First-principles data

| formula | space group | system | functional | remark | result |
|---|---|---|---|---|---|
| Y,Ge-codoped polar orthorhombic (Pca2_1) ZrO₂ with Y on 6.25% and Ge on 3.12% of the cation sites and compensating vacancies on 1.56% of the O sites | - | stress-free, one quasi-random Zr29Y2GeO63 cell, single domain, axis 1 the long one and 3 along the polarization as counted from fluorite | DFT-LDA | not checked against measurements | elastic constant C44 67 GPa; elastic constant C55 65 GPa; elastic constant C66 108 GPa |
| one Zn atom in Ru(0001) (substitutional site, top surface layer) | - | - | BEEF-vdW on rescaled rev-vdW-DF2 geometries | the same calculation in rev-vdW-DF2 missed its lab check on pure metals | substitution energy (Zn taken from solid Zn, Ru returned to solid Ru) -0.85 eV; segregation energy (from the like site 4.2 Å deep, negative if this site is favored) -1.26 eV |
| the gas-phase ligand exchange NbCl5 + SiH3N(CH3)2 → Nb(N(CH3)2)Cl4 + SiH3Cl | - | - | ωB97X-D3(BJ) | - | Nb-Cl distance (reacting bond in the first reactant) 2.30 Å; Nb-Cl Mayer bond order (reacting bond in the first reactant) 1.13; Hirshfeld charge on the Nb in the first reactant 0.74 e; Si-N distance (reacting bond in the second reactant) 1.72 Å; Si-N Mayer bond order (reacting bond in the second reactant) 1.11; Hirshfeld charge on the Si in the second reactant 0.34 e |
| amorphous phase of In-Ga-Zn-O with 4:2:3 cation stoichiometry | - | In atom (neighbours O at 2.11, 2.12, 2.19, 2.21, 2.25 and 2.44 Å; nearest metal Ga at 3.10 Å; 4.38 Å from the defect) at an O vacancy (charge +1; the missing O was bonded to 1 In, 1 Ga and 1 Zn; nearest metals Ga at 1.7 Å, In at 2.3 Å, Zn at 2.4 Å, In at 2.9 Å and Zn at 3.2 Å) | HSE06 on r2SCAN geometries | not checked against measurements; a learned potential made the glass; it may ionize in a larger cell; this method's Ga and In couplings were 30 to 70% too small in two measured radicals; the isotropic part lacks core polarization; this form is never the stable one in HSE06 | isotropic ¹¹⁵In hyperfine coupling 54.2 MHz; principal ¹¹⁵In hyperfine value (smallest in size) 53.3 MHz; principal ¹¹⁵In hyperfine value (middle in size) 53.4 MHz; principal ¹¹⁵In hyperfine value (largest in size) 56.0 MHz |
| 4H-SiC | P63mc | interstitial Fe, 4H polytype, charge +1, spin 3/2, about C3v symmetry, nucleus: C with 4 Si at 1.88 to 1.89 Å, 4.99 Å from the atom with the most spin, mean of 3 alike | HSE06 hybrid DFT | - | principal ¹³C hyperfine value (smallest in size) 0.83 MHz; principal ¹³C hyperfine value (middle in size) 0.86 MHz; principal ¹³C hyperfine value (largest in size) 1.58 MHz; core-polarization part of the isotropic ¹³C hyperfine coupling -0.07 MHz |
| the gas-phase reaction Sn(NHtBu)4 → Sn(NH2)(NHtBu)3 + Me2C=CH2 | - | - | transition-state theory on ωB97M(2)//PBE0-D3(BJ) | not checked against measurements | log10 of the high-pressure rate constant in s⁻¹ (200 °C) -17.0; log10 of the high-pressure rate constant in s⁻¹ (300 °C) -11.8; log10 of the high-pressure rate constant in s⁻¹ (400 °C) -8.1 |
| one Ni atom on suspended single-layer 1H-MoTe₂ containing one Mo vacancy | - | - | HSE06+rVV10 on r2SCAN+rVV10 geometries | not checked against measurements; assumes that the spin changes freely | barrier to pass through the sheet from its deepest site 0.24 eV |
| gas-phase dissociative electron attachment e⁻ + MoCl3(PMe3)2 → MoCl2(PMe3)2⁻ + Cl | - | - | PBE0-D3(BJ)//ωB97X-D3(BJ) | not checked against measurements; a ground state's spin is unsure | thermochemical threshold energy at 0 K 3.07 eV |
| an O vacancy with added 2 F near the interface of amorphous HfO2 on monolayer WSe2 | - | 2.0 Å into the amorphous HfO2 from interface 1 | HSE06+D3(BJ) | one site in one model | net spin moment (charge state 0) 0.00 μB |
| gas-phase reaction between MoO₂Cl₂ and H₂O yielding the addition product MoO(OH)₂Cl₂ | - | - | ωB97X-D3(BJ) | - | activation entropy at 298 K and 1 bar (from separated reactants, singlet path) -152.1 J/(mol K); zero-point contribution to the activation enthalpy (from separated reactants, singlet path) -0.4 kJ/mol |
| CoCl₂(101̄4) | - | reaction Co(CH3CN)2* + 2 Cl* → Co vacancy + CoCl2(CH3CN)2(g) at a top Co atom (originally bonded to 5 Cl), 1.49 nm² cell | HSE06-D3(BJ)//r2SCAN+rVV10 | not checked against measurements | desorption energy of the etch product 2.58 eV |
| amorphous In-Ga-Zn oxide (In:Ga:Zn = 1:1:4) | - | Zn atom (bonded to 4 O; 3.68 Å from the defect) at interstitial H (charge -1; as H on metal; nearest metals Zn at 1.7 Å, In at 1.8 Å, Zn at 2.6 Å, Ga at 3.2 Å and Zn at 3.2 Å) | r2SCAN meta-GGA | not checked against measurements; a learned potential made the glass; usually not the lowest form at this charge; without the cell's charged background, about 0.2 eV higher per unit of positive charge; with the core hole its sign may differ | initial-state Zn 1s binding-energy shift (relative to its element's mean in the defect-free film) -0.41 eV; initial-state Zn 1s binding-energy shift (relative to the same atom without the defect) 0.11 eV |